Calculated properties

Within r²SCAN+rVV10, the (100) surface of Ca2SnS4 (calcium tin sulfide) (P2_1/m) is found to have an E_surf of 0.0 J/m2.